FeCu3 in No. 123, -1.2% (001) biaxial strain | DFT-PBEsol | lattice constant a: 3.490 Å | lattice parameter c: 3.734 Å | crystal density: 8.998 g cm⁻³ | mean nearest-neighbour (NN) spacing: 2.468 Å | shortest Fe–neighbor distance in the first coordination shell: 2.468 Å | longest Fe–X distance (X = first-shell neighbor): 2.556 Å
Si3C2Ge in No. 156, at 8 GPa | DFT-PBEsol | lattice constant a: 2.976 Å | lattice parameter c: 9.609 Å | crystal density: 4.076 g cm⁻³ | mean nearest-neighbour (NN) spacing: 1.942 Å | shortest Ge–neighbor distance in the first coordination shell: 2.437 Å | longest Ge–X distance (X = first-shell neighbor): 2.749 Å
Hf3ZrO8 in No. 25, -2.4% (100) biaxial strain | DFT-PBE | lattice constant a: 3.668 Å | lattice parameter b: 7.021 Å | lattice parameter c: 5.116 Å | crystal density: 9.513 g cm⁻³ | mean nearest-neighbour (NN) spacing: 2.066 Å | shortest Zr–neighbor distance in the first coordination shell: 2.060 Å
In2AlPSb2 in No. 44 | DFT-PBEsol | lattice constant a: 4.339 Å | lattice parameter b: 4.387 Å | lattice parameter c: 18.50 Å | crystal density: 5.008 g cm⁻³ | mean nearest-neighbour (NN) spacing: 2.625 Å
RhPtCu6 in No. 187 | DFT-PBE | lattice constant a: 5.256 Å | lattice parameter c: 4.259 Å | crystal density: 11.07 g cm⁻³ | mean nearest-neighbour (NN) spacing: 2.596 Å
Au4Al5Ga3 in No. 111 | DFT-PBE | lattice constant a: 6.123 Å | lattice parameter c: 6.064 Å | crystal density: 8.269 g cm⁻³ | mean nearest-neighbour (NN) spacing: 2.623 Å
SnGe9 in R3m | DFT-PBEsol | lattice constant a: 4.078 Å | lattice parameter c: 50.01 Å | crystal density: 5.341 g cm⁻³ | mean nearest-neighbour (NN) spacing: 2.473 Å
GeSi3 in No. 10, -2.4% (100) biaxial strain | DFT-r2SCAN | lattice constant a: 6.766 Å | lattice parameter b: 3.796 Å | lattice parameter c: 6.564 Å | crystal density: 3.265 g cm⁻³ | mean nearest-neighbour (NN) spacing: 2.333 Å | shortest Si–neighbor distance in the first coordination shell: 2.325 Å
ErEu2Rh2Ge2 in Pbcm | PBE+U | lattice constant a: 5.881 Å | lattice parameter b: 7.884 Å | lattice parameter c: 13.59 Å
PtPdSi in No. 38, +0.8% (001) biaxial strain | DFT-PBEsol | lattice constant a: 3.582 Å | lattice parameter b: 11.15 Å | lattice parameter c: 6.406 Å | crystal density: 12.83 g cm⁻³ | mean nearest-neighbour (NN) spacing: 2.436 Å | shortest Pd–neighbor distance in the first coordination shell: 2.382 Å
RbV3NbO9 in No. 31 | PBE+U | lattice constant a: 3.886 Å | lattice parameter b: 6.367 Å | lattice parameter c: 15.14 Å
YVO2Se2 in No. 115, at 6 GPa | DFT-PBE | lattice constant a: 3.557 Å | lattice parameter c: 8.515 Å | crystal density: 5.084 g cm⁻³ | mean nearest-neighbour (NN) spacing: 2.218 Å | shortest O–neighbor distance in the first coordination shell: 2.125 Å | longest O–X distance (X = first-shell neighbor): 2.125 Å
Si4GeC3 in Cm, -1.5% uniaxial strain along [010] | DFT-PBE | lattice constant a: 12.42 Å | lattice parameter b: 3.170 Å | lattice parameter c: 5.822 Å | crystal density: 3.612 g cm⁻³ | mean nearest-neighbour (NN) spacing: 1.960 Å | shortest Si–neighbor distance in the first coordination shell: 1.901 Å
ScIn2GaO6 in No. 146, -0.8% uniaxial deformation along [11-20] | DFT (LDA) | lattice constant a: 5.291 Å | lattice parameter c: 14.12 Å | crystal density: 6.443 g cm⁻³ | mean nearest-neighbour (NN) spacing: 2.010 Å | shortest In–neighbor distance in the first coordination shell: 2.087 Å | longest In–X distance (X = first-shell neighbor): 2.266 Å
SnCd3Se2Te2 in No. 99 | rev-vdW-DF2 | lattice constant a: 4.225 Å | lattice parameter c: 11.93 Å | crystal density: 6.778 g cm⁻³ | mean nearest-neighbour (NN) spacing: 2.888 Å | shortest Se–neighbor distance in the first coordination shell: 2.827 Å | longest Se–X distance (X = first-shell neighbor): 2.988 Å
Rb3ErV2O8 in No. 164 | PBE+U | lattice constant a: 6.059 Å | lattice parameter c: 8.001 Å
In3GaP2As2 in No. 115 | DFT-PBEsol | lattice constant a: 4.146 Å | lattice parameter c: 23.58 Å | crystal density: 5.129 g cm⁻³ | mean nearest-neighbour (NN) spacing: 2.523 Å
Si5GeN8 in Pm, -1.5% uniaxial strain along [100] | DFT-PBEsol | lattice constant a: 7.563 Å | lattice parameter b: 2.944 Å | lattice parameter c: 7.711 Å | crystal density: 3.604 g cm⁻³ | mean nearest-neighbour (NN) spacing: 1.739 Å | shortest N–neighbor distance in the first coordination shell: 1.721 Å
K3Cr2Co2O8 in No. 59 | PBE+U | lattice constant a: 2.998 Å | lattice parameter b: 12.28 Å | lattice parameter c: 10.17 Å
Pb3ZrTi2O9 in P4mm, +1% biaxial strain in the (001) plane | DFT-PBEsol | lattice constant a: 3.993 Å | lattice parameter c: 12.39 Å | crystal density: 8.010 g cm⁻³ | mean nearest-neighbour (NN) spacing: 2.053 Å | shortest Zr–neighbor distance in the first coordination shell: 1.978 Å | longest Zr–X distance (X = first-shell neighbor): 2.049 Å
Co2PdNi2 in No. 166, +1% (0001) biaxial strain | DFT-PBEsol | lattice constant a: 2.563 Å | lattice parameter c: 30.47 Å | crystal density: 9.819 g cm⁻³ | mean nearest-neighbour (NN) spacing: 2.452 Å | shortest Pd–neighbor distance in the first coordination shell: 2.563 Å | longest Pd–X distance (X = first-shell neighbor): 2.623 Å
Ti2SiGeO8 in No. 44, -2% (001) biaxial strain | DFT-r2SCAN | lattice constant a: 6.128 Å | lattice parameter b: 6.168 Å | lattice parameter c: 5.879 Å | crystal density: 4.849 g cm⁻³ | mean nearest-neighbour (NN) spacing: 1.822 Å | shortest Ge–neighbor distance in the first coordination shell: 1.852 Å
Mg2CdGe3O6 in No. 8, at 9 GPa | DFT-PBEsol | lattice constant a: 13.01 Å | lattice parameter b: 2.957 Å | lattice parameter c: 7.435 Å | crystal density: 5.516 g cm⁻³ | mean nearest-neighbour (NN) spacing: 1.939 Å | shortest Ge–neighbor distance in the first coordination shell: 1.837 Å
SrFe2SiO6 in No. 5 | PBE+U | lattice constant a: 10.14 Å | lattice parameter b: 9.183 Å | lattice parameter c: 5.606 Å | β (conventional cell): 105.8 degrees